Computed values

Crystal	System	Theory	⟨d(B–F)⟩ [Å]	⟨r(B–O_OH)⟩ [Å]	Number of H-bonds donated to outer-shell waters	no. of H-bonds accepted from outer H₂O
aqueous [BF2(OH)2]⁻	tetrahedral, singlet	B3LYP-D4/C-PCM with 12 explicit outer waters	1.450	1.444	2	5